Ru adatom on Ta(110), without surface reaction by r2SCAN+rVV10 (remark: this method missed its lab check) -> binding energy against the free atom (positive if bound) 6.91 eV
amorphous InGaZnO4 (cooled at 3 K/ps), O atom (bonded to 2 Ga and 1 Zn; 3.16 Å from the defect) at interstitial H (charge +1; as a hydroxyl; nearest metals Ga at 2.3 Å, Ga at 2.6 Å, In at 2.8 Å, In at 3.1 Å and In at 3.1 Å) by r²SCAN (remark: not checked against measurements; a learned potential made the glass; without the cell's charged background, about 0.2 eV higher per unit of positive charge; with the core hole its sign may differ) -> initial-state O 1s binding-energy shift (relative to its element's mean in the defect-free film) -0.15 eV, initial-state O 1s binding-energy shift (relative to the same atom without the defect) -0.01 eV
diamond cubic Si (space group Fd-3m), C on Si's site next to a vacancy of Si, net spin 0 μB at charge 0 and 1 μB at charge -1 by HISS (remark: the spin is unsure; may be a broken-symmetry spin state; this method missed its lab check) -> transition level above valence band (0/-1) 0.85 eV, transition level below conduction band (0/-1) 0.57 eV
bare W(110), reaction HfCl4 → HfCl3* + Cl* at a full inhibitor layer of pentanenitrile (bound by BuCN → C5H8N* + ½ H2; 2.7 per nm²), 1.48 nm² cell, gas at 10 Pa by transition-state theory on optB88-vdW//r2SCAN+rVV10 (remark: not checked against measurements; from a constrained structure, not a true saddle; the top may be a constrained point on the way into the layer; with estimated vibrations) -> Arrhenius activation energy of the reaction from the adsorbed state (250 °C) 0.36 eV, log10 of the rate constant of the reaction from the adsorbed state in s⁻¹ (250 °C) 8.6, log10 of the reverse rate constant in s⁻¹ (250 °C) 8.2, log10 of the forward rate per site in s⁻¹, ignoring the reverse reaction (250 °C) -0.2
YZnGa (space group P6_3/mmc), at the r2SCAN equilibrium geometry by r2SCAN + Boltzmann transport with a constant mean free path (remark: this method missed its lab check; a component's sign depends on the scattering that is assumed; the bands' parts of the mean Hall coefficient nearly cancel, so unequal scattering could change even its sign) -> ordinary weak-field Hall coefficient at 295 K (negative if electron-like) (field along a) 1.10 ×10⁻¹⁰ m³/C, ordinary weak-field Hall coefficient at 295 K (negative if electron-like) (field along c) -1.08 ×10⁻¹⁰ m³/C, ordinary weak-field Hall coefficient at 295 K (negative if electron-like) (averaged over directions) 0.376 ×10⁻¹⁰ m³/C
gaseous WEtCl5, name: pentachloro(ethyl)tungsten by r2SCAN-D4//ωB97X-D3(BJ) (remark: not checked against measurements) -> vertical ionization energy 9.45 eV, adiabatic ionization energy (the cation is rearranged) 7.42 eV, vertical electron affinity 3.14 eV, adiabatic electron affinity 3.49 eV, anion vertical detachment energy 3.60 eV
an adlayer of RuCp on Ru(10-11), 1.59 nm² cell by RPBE//rev-vdW-DF2 (remark: not checked against measurements) -> mean formation energy per adsorbate (4.4 per nm², against Ru(s), CH4(g) and H2(g)) 6.81 eV
HfO2(-111) (monoclinic, hydroxylated, 2.3 terminal OH nm⁻² + 2.3 bridging OH nm⁻²), surface Hf atom (bonded to 6 O, and to O of the adsorbate; 1.6 Å below the adsorbate-free surface's top heavy atom; one of 2 alike) beside intact adsorbed RuO4, surface coverage 0.76 nm⁻² by HSE06 ΔSCF on r2SCAN+rVV10 geometries (remark: its lab check passed, but had no case like this; its calibration, in a metal, may not carry over; less sure for a transition metal in a compound) -> core-level Hf 4f7/2 binding energy (from the vacuum level of the adsorbate-free surface, calibrated to one measured line) 21.29 eV
isolated Xe⁰–Hg⁰ atom pair, head-on approach along the lowest potential curve found, at the stated c.m. energy by scalar-relativistic r2SCAN (remark: not checked against measurements) -> distance of closest approach (at 1 eV) 2.702 Å, distance of closest approach (at 3 eV) 2.339 Å, distance of closest approach (at 10 eV) 1.952 Å, distance of closest approach (at 30 eV) 1.630 Å, distance of closest approach (at 100 eV) 1.309 Å, distance of closest approach (at 300 eV) 1.048 Å
the reaction Cu(acac)2* → Cu(acac)* + acac* on Al-terminated θ-CuAl2(001) precovered with 1.6 CH3CH(CH2)CH3 per nm², 1.83 nm² cell, acac: acetylacetonate by RPBE//rev-vdW-DF2 (remark: the surface itself rearranges; counts from the reactant's rearranged layer; no saddle, as the path falls straight to the products) -> energy of the proposed path's top relative to the gas-phase reactant -1.54 eV
HfF4 in its bulk form (space group C2/c), etch reaction HfF4(s) + 3 CH3OH(g) → HfF(OCH3)3(g) + 3 HF(g) by HSE06-D3(BJ)//r2SCAN+rVV10 (remark: only r2SCAN+rVV10 has a lab check's verdict) -> overall reaction energy per atom removed 3.56 eV
Ta4N3 (space group I4/mmm), atomically ordered alloy by PBEsol on r2SCAN geometries -> formation energy -1.10 eV/atom